Simulation summary

At the DFT-r2SCAN level, the hafnium titanium tin selenide Hf2TiSnSe8 [C2/m, #12] (remark: doubtful: it includes the strain energy of another functional's geometry) shows an E_mix (ref. HfSnSe4 and HfTiSe4, both P-3m1) of 24.33 meV per atom.